DFT results

Formula	Space group	Case	Functional	Calculated E_gap [eV]
BaCuSO	Pmmm	-	HSE03+SOC	0.0
dimolybdenum boride	I4/mcm	on the lattice of Mn2B	DFT-r2SCAN	0.0
C16H24B2P2	P-1	-	HISS	5.4
alpha-titanous chloride	-	-	rev-vdW-DF2	0.0